DFT results

## Cu2CdSiTeS3 (space group Cm), neutral Cu vacancy, Cu-rich
r2SCAN meta-GGA results
E$_{form}$: 0.29 eV

## ScPd2In2 (space group P-3m1), neutral Sc vacancy, Sc-rich
r2SCAN meta-GGA results
E$_{form}$: 2.84 eV

## Sr9Sn3N2 (space group P-3m1), neutral N vacancy, N-rich
r2SCAN meta-GGA results
E$_{form}$: 1.98 eV

## PdCu$_3$ (space group R$\bar{3}$m), neutral missing palladium atom (v$_{\mathrm{Pd}}$), Pd-rich growth conditions
r2SCAN meta-GGA results
E$_{form}$: 1.25 eV